DFT results

formula  space group  system  method  remark  result
Ga$_{10}$Ni$_{3}$Pd$_{2}$  R$\bar{3}$m, rhombohedral  -  DFT (r2SCAN)  -  theoretical electronic band gap 0.00 eV
Ni$_{4}$PPt$_{2}$  P4/mmm, tetragonal  -  DFT (r2SCAN)  -  net magnetization 0.00 Bohr magnetons per atom
KGaS2  I-42d  -  r2SCAN+rVV10  -  D$_{calc}$ 2.92 g/cc; energy above the convex hull of competing phases 56 meV atom⁻¹; crystal binding energy relative to isolated atoms 3.72 eV per atom
O$_{6}$Sc$_{3}$Y  Ia$\bar{3}$, cubic  -  HSEsol  -  theoretical electronic band gap 5.41 eV
ilmenite zinc metastannate  -  -  hybrid DFT (HSE06)  or more  min[E$_{CB2}$(k) − E$_{CB1}$(k)] for k near the CBM (HSE06) 3 eV
Mg2Hf3O8  P63mc  -  hybrid DFT (HSE06)  -  theoretical electronic band gap 6.15 eV
GeScTe$_{3}$  R$\bar{3}$, rhombohedral  -  the study of doping limits (r2SCAN+rVV10, against HSE06's band edges)  -  E$_{F}$ − E$_{V}$ at the p-type doping limit 0.05 eV; n-type doping limit (E$_{CBM}$ − E$_{F}$) -0.13 eV
dysprosium oxyfluoride  P4/nmm, tetragonal  (001)-oriented surface  DFT (r2SCAN)  -  surface energy per unit area 1.05 J m-2
Al$_{3}$Ca$_{2}$Hf$_{2}$O$_{12}$Y  I4$_{1}$/acd, tetragonal  -  DFT (r2SCAN)  -  net magnetization 0.00 Bohr magnetons per atom
ScNi3B2  P6/mmm  -  DFT (r2SCAN)  -  net magnetization 0.00 Bohr magnetons per atom
CaSb$_{4}$V$_{3}$  Fmmm, orthorhombic  -  DFT (r2SCAN)  -  net magnetization 0.00 Bohr magnetons per atom
HgIO$_{6}$Sc  P312, trigonal  -  r2SCAN+rVV10  -  bulk modulus 116 GPa
Ga$_{5}$In$_{7}$O$_{18}$  P$\bar{6}$2m, hexagonal  -  DFT (r2SCAN)  -  bulk modulus 192 GPa
Bi$_{3}$Ca$_{13}$I$_{9}$Se$_{4}$  R3, rhombohedral  Ca-site Na (NaCa)  the study of a defect (r2SCAN, along one configuration coordinate)  -  room-temperature spectral width of the acceptor emission 0.38 eV; HR factor of the defect 29.7
AsCsSc$_{2}$Te$_{3}$Zr  R3m, rhombohedral  (01$\bar{1}$5)-oriented surface  DFT (r2SCAN)  -  surface energy per unit area 0.44 J m-2
Ba5Bi2O2  Pnma  -  hybrid DFT (HSE06)  -  theoretical smallest direct band-gap energy E$_{g}$,dir 1.49 eV; theoretical band gap in the presence of spin-orbit coupling 0.98 eV